DFT results

formula; space group; theory; calculated bandgap [eV]
Ta3ZnN; Cmcm, #63; HISS; 0.00